DFT results

Formula & System & Method & Remark & log10 of an upper bound on the high-pressure rate constant in s⁻¹ at 200 °C & log10 of an upper bound on the high-pressure rate constant in s⁻¹ at 300 °C & log10 of an upper bound on the high-pressure rate constant in s⁻¹ at 400 °C \\
\hline
gas-phase reaction ZnMe(NEt2) → Zn(NEt2) + Me & - & a collision-limit estimate on ωB97M-V//PBE0-D3(BJ) & not checked against measurements & -17.6 & -11.3 & -6.9 \\
the gas-phase reaction SiMe3(vinyl) → SiMe3 + vinyl & - & a collision-limit estimate on ωB97M-V//PBE0-D3(BJ) & not checked against measurements & -27.9 & -19.7 & -13.9 \\
gas-phase reaction SnMe3(OMe) → SnMe3 + OMe & - & a collision-limit estimate on ωB97M(2)//PBE0-D3(BJ) & not checked against measurements & -20.0 & -13.3 & -8.6 \\
gas-phase reaction [GaF]2 → 2 GaF & - & a collision-limit estimate on PBE0-D3(BJ) & not checked against measurements & 6.9 & 8.5 & 9.7 \\
gas-phase reaction In(OSiMe3)3 → In(OSiMe3)2 + OSiMe3 & - & a collision-limit estimate on r2SCAN-D4//PBE0-D3(BJ) & not checked against measurements & -17.1 & -10.4 & -5.7 \\
gas-phase reaction PdCl2(tmeda) → PdCl2 + tmeda & tmeda: tetramethylethylenediamine & a collision-limit estimate on ωB97M(2)//PBE0-D3(BJ) & not checked against measurements; far from the other functionals; spin-orbit coupling is treated only roughly & -18.6 & -11.9 & -7.3 \\
gas-phase reaction CrO2(OiPr)2 → CrO2(OiPr) + OiPr & - & a collision-limit estimate on ωB97M-V//PBE0-D3(BJ) & not checked against measurements; unsure, as CCSD(T) disagrees & -9.9 & -4.5 & -0.7 \\
the gas-phase reaction Zr(NMe2)3(OMe) → Zr(NMe2)2(OMe) + NMe2 & - & a collision-limit estimate on ωB97M-V//PBE0-D3(BJ) & not checked against measurements & -20.4 & -13.4 & -8.4 \\
gas-phase reaction [Ba(OiPr)2]2 → 2 Ba(OiPr)2 & - & a collision-limit estimate on ωB97M-V//PBE0-D3(BJ) & not checked against measurements & -3.0 & 1.3 & 4.3 \\
gas-phase reaction NbF4(hmds) → NbF4 + hmds & hmds: bis(trimethylsilyl)amido & a collision-limit estimate on r2SCAN-D4//PBE0-D3(BJ) & not checked against measurements & -19.9 & -12.7 & -7.7 \\
gas-phase reaction Ru(allyl)2(cod) → Ru(allyl)2 + cod & cod: 1,5-cyclooctadiene & a collision-limit estimate on r2SCAN-D4//PBE0-D3(BJ) & not checked against measurements; a ground state's spin is unsure & -4.6 & -0.1 & 3.1 \\
gas-phase reaction TaF4(NH2) → TaF4 + NH2 & - & a collision-limit estimate on ωB97M(2)//PBE0-D3(BJ) & not checked against measurements & -27.0 & -19.1 & -13.5 \\
gas-phase reaction PI → P + I & - & a collision-limit estimate on r2SCAN-D4//PBE0-D3(BJ) & not checked against measurements & -10.5 & -6.1 & -3.1 \\
the gas-phase reaction Si(NMe2)(OH)3 → Si(NMe2)(OH)2 + OH & - & a collision-limit estimate on r2SCAN-D4//PBE0-D3(BJ) & not checked against measurements & -41.0 & -30.7 & -23.4 \\
the gas-phase reaction SnH3(SiMe3) → SnH3 + SiMe3 & - & a collision-limit estimate on r2SCAN-D4//PBE0-D3(BJ) & not checked against measurements & -11.0 & -5.9 & -2.3 \\
gas-phase reaction Ni(Me-amd)2 → Ni(Me-amd) + Me-amd & Me-amd: N,N'-dimethylacetamidinato & a collision-limit estimate on r2SCAN-D4//PBE0-D3(BJ) & not checked against measurements & -19.8 & -12.6 & -7.5 \\